compound, case, method, remark, net Cu gain per ALD cycle at a substrate temperature of 100 °C [atoms/nm²]
"thermal ALD of Cu on Cu(111) from Cu(P(CH3)3)Cp, then O3", "doses: 10 Pa for 2 s then 100 Pa for 10 s, with 5 s purges", a mean-field microkinetic model on optB88-vdW//rev-vdW-DF2 (worse than guessing on published processes), "this model missed its lab check; the growth of metal is probably false, as such processes give oxides; the precursor already loosens a ligand as it lands; the model has no sink for the precursor's carbon, so any that stays limits growth; saturation is unsure, as dense layers rebuild the surface; no growth of Cu, with solid C favoured; that may be false, as this functional puts deposition too far uphill", 0.0083